Computed values

1. palladium diselenide (PdSe₂) (P2₁/c, monoclinic), +1% biaxial strain in the (001) plane: DFT-LDA strain energy per atom 4.836 meV/atom, ⟨σ∥⟩ (tension positive) 0.098 GPa
2. Ag2ScInS4 (I-4), +1.2% shear strain between [001] and [100]: r²SCAN strain energy per atom 0.174 meV/atom, σ_shear 0.194 GPa
3. Sc3In3Ga2N8 (P2/m), +1.2% biaxial strain in the (010) plane: r²SCAN strain energy per atom 4.191 meV/atom, ⟨σ∥⟩ (tension positive) 4.818 GPa
4. Cu2HgSiS4 (Pc), +1.5% shear strain between [001] and [010]: CHGNet 0.3.0 (machine-learned potential) strain energy per atom 0.129 meV/atom, σ_shear 0.120 GPa
5. Al₅As₂BiP₂ (R3m, rhombohedral), -1.5% biaxial strain in the (0001) plane, other dimensions held: GFN1-xTB (tight binding) strain energy per atom 4.705 meV/atom, ⟨σ∥⟩ (tension positive) -2.131 GPa
6. Ag₂Al₂Mg (C2/m, monoclinic), +3.6% biaxial strain in the (001) plane, other dimensions held: r²SCAN+SOC (remark: doubtful) strain energy per atom 28.44 meV/atom
7. Ge₃O₂Se₄ (P1, triclinic), +2.4% biaxial strain in the (010) plane: PET-OMAD-S (machine-learned potential) strain energy per atom 5.004 meV/atom, ⟨σ∥⟩ (tension positive) 1.455 GPa
8. CuGaTe₄Zn₂ (I4̄2m, tetragonal), +1.6% biaxial strain in the (100) plane, other dimensions held: optB88-vdW strain energy per atom 5.126 meV/atom, ⟨σ∥⟩ (tension positive) 1.685 GPa
9. rock-salt zinc monoxide (Fm3̄m, cubic), -1% uniaxial strain along [111]: r²SCAN+D4 strain energy per atom 0.743 meV/atom, uniaxial normal stress (compression negative) -2.456 GPa
10. molybdic oxide (MoO₃) (P6₃, hexagonal), +2.4% biaxial strain in the (10-10) plane, other dimensions held: r²SCAN+SOC strain energy per atom 8.414 meV/atom, ⟨σ∥⟩ (tension positive) 4.305 GPa
11. AlAsGaSb (Pmm2, orthorhombic), -0.5% biaxial strain in the (001) plane: GGA-PBEsol strain energy per atom 0.420 meV/atom, ⟨σ∥⟩ (tension positive) -0.478 GPa
12. F₅KZr (Immm, orthorhombic), -1% biaxial strain in the (001) plane: DFT-LDA strain energy per atom 1.701 meV/atom, ⟨σ∥⟩ (tension positive) -1.546 GPa
13. Ga5P4Sb (Imm2), -0.5% biaxial strain in the (100) plane: PET-MAD-S 1.6 (machine-learned potential) strain energy per atom 0.516 meV/atom, ⟨σ∥⟩ (tension positive) -0.778 GPa
14. AgAuCl₆ (R3̄, rhombohedral), -1.5% biaxial strain in the (0001) plane, other dimensions held: PBEsol+D3(BJ)-ATM strain energy per atom 1.822 meV/atom, ⟨σ∥⟩ (tension positive) -0.935 GPa
15. baddeleyite (zirconium oxide), -1.2% uniaxial strain along [010]: r²SCAN strain energy per atom 1.167 meV/atom, uniaxial normal stress (compression negative) -2.490 GPa
16. half-Heusler TiPtGe (F-43m), +1% uniaxial strain along [001]: WC strain energy per atom 0.596 meV/atom, uniaxial normal stress (compression negative) 1.072 GPa
17. magnesium ditantalate (MgTa₂O₆) (P4₂/mnm, tetragonal), +3% biaxial strain in the (001) plane: r²SCAN strain energy per atom 21.80 meV/atom, ⟨σ∥⟩ (tension positive) 9.798 GPa
18. BN₄PSi (R3, rhombohedral), +1.5% biaxial strain in the (10-10) plane: optPBE-vdW strain energy per atom 7.175 meV/atom, ⟨σ∥⟩ (tension positive) 6.470 GPa
19. Bi2OS2 (Ibam), +4.5% shear strain between [100] and [001]: r²SCAN strain energy per atom 1.142 meV/atom, σ_shear 0.786 GPa
20. 2H-carborundum (P6₃mc, hexagonal), +2.4% biaxial strain in the (11-20) plane: GGA-PBEsol strain energy per atom 19.91 meV/atom, ⟨σ∥⟩ (tension positive) 12.41 GPa
21. B19 PtV (Pmma, orthorhombic), +1.6% uniaxial strain along [010], other dimensions held: MACE-MPA-0 (machine-learned potential) strain energy per atom 4.580 meV/atom, uniaxial normal stress (compression negative) 6.195 GPa
22. Zr3N4 (R-3m), -1.6% biaxial strain in the (0001) plane: r²SCAN strain energy per atom 9.890 meV/atom, ⟨σ∥⟩ (tension positive) -7.941 GPa
23. Ag₂CdGeS₄ (I4̄2m, tetragonal), -2% uniaxial strain along [100]: r²SCAN strain energy per atom 0.795 meV/atom, uniaxial normal stress (compression negative) -0.539 GPa
24. MoO₈V₂ (Cmm2, orthorhombic), +2% uniaxial strain along [100], other dimensions held: MACE-MPA-0 (machine-learned potential) strain energy per atom 4.219 meV/atom, uniaxial normal stress (compression negative) 4.747 GPa